Computed values

compound; case; theory; remark; valence band offset between the electrode Fermi level and the oxide VBM [eV]
TiN(001)/a-HfO2/TiN(001) stack; interface 2; PBEsol; "one small model of the interface; the same calculation in HSE06 failed its lab check on electron barriers"; 3.23